Computed values

With r²SCAN, with a whole hole, we obtain for Cl2FGaO3S (space group No. 2) (element: F, hole: whole) a first inflection point of the F K-edge with a full core hole of 688.7 eV, a position of the first F K-edge XANES peak (full core hole) of 689.1 eV, a σ_abs at the first F K-edge XAS peak (FCH) of 1.764 Mb and an energy of the strongest F K-edge peak (full core hole) of 689.1 eV.